A neutral Al_B center (site 1 of 2) in AlGaB2P4 (P3m1, #156) (32-atom supercell, elemental reference states) was studied in RPBE (remark: doubtful: it includes the strain energy of another functional's geometry), where its formation enthalpy equals -0.18 eV.

Within PBEsol+D3(BJ), a neutral V_Mg center in β-MgCl2 (Mg-rich chemical potentials, 27 atoms per supercell, biaxial ε_∥ = +1% in (0001)) (remark: doubtful: it includes the strain energy of another functional's geometry) is found to have a formation enthalpy of 8.12 eV.

Within SevenNet-0 (machine-learned potential), a neutral O interstitial in beta-Si3N4 (P63/m) (28-atom cell, N-rich) is found to have a formation enthalpy of 2.00 eV.

A neutral V_Hf center in HfSTe (P3m1, #156) (27-atom supercell, elemental reference states) was studied in LDA (remark: doubtful: it includes the strain energy of another functional's geometry), where its formation enthalpy equals 4.69 eV.

A neutral P-on-As antisite (site 1 of 3) in In4PAs3 (R3m) (32-atom cell, from the pure elements) was studied in PET-OMat-S (machine-learned potential), where its formation enthalpy equals 0.03 eV.

A neutral O_i center in Na2Be3S4 (P-6m2, #187) (27-atom supercell, elemental reference states) was studied in MACE-MPA-0 (machine-learned potential), where its formation enthalpy equals -2.64 eV.

Within MACE-MPA-0 (machine-learned potential), a neutral V_Sc center in Y2ScAlO6 (R-3, #148) (40-atom supercell, elemental reference states) is found to have a formation enthalpy of 11.81 eV.

Within GGA-PBE, a neutral S_i center in Zn6S4SeTe (P3m1, #156) (36-atom supercell, elemental reference states) (remark: doubtful: it includes the strain energy of another functional's geometry) is found to have a formation enthalpy of 2.19 eV.

A neutral V_P center in LiNiP2O7 (C2, #5) (33-atom supercell, elemental reference states) was studied in r²SCAN, where its formation enthalpy equals 10.83 eV.

A neutral V_O center (site 7 of 8) in ZrTi2GeO8 (Pm, #6) (24-atom supercell, elemental reference states) was studied in GGA-PBEsol, where its formation enthalpy equals 6.10 eV.

Within SevenNet-0 (machine-learned potential), a neutral V_Sn center (next to 3 S and 3 Se) in SnSSe (P3m1, #156) (36-atom supercell, elemental reference states) (remark: doubtful: it includes the strain energy of another functional's geometry) is found to have a formation enthalpy of 3.96 eV.

Within SevenNet-l3i5+D3(BJ) (machine-learned potential), a neutral V_Ti center in geikielite (MgTiO3) (40-atom supercell, elemental reference states) is found to have a formation enthalpy of 15.00 eV.

Within PET-MAD-S 1.6 (machine-learned potential), a neutral V_As center (7-fold site) in ZrAs2 (Pnma, #62) (in the arsenic-rich limit, using a cell of 24 atoms) is found to have a formation enthalpy of 2.33 eV.

Within GGA-PBEsol, a neutral Nb vacancy in BaSrNb2O6 (P4/mmm) (30-atom cell, from the pure elements) is found to have a formation enthalpy of 2.81 eV.

A neutral V_C center (next to 6 Nb) in HfNb3C4 (R-3m, #166) (32-atom supercell, elemental reference states) was studied in r²SCAN (remark: doubtful: it includes the strain energy of another functional's geometry), where its formation enthalpy equals 0.35 eV.

Within PET-OMat-S (machine-learned potential), a neutral V_Al center in GaAlO3 (R32, #155) (40-atom supercell, elemental reference states) is found to have a formation enthalpy of 11.58 eV.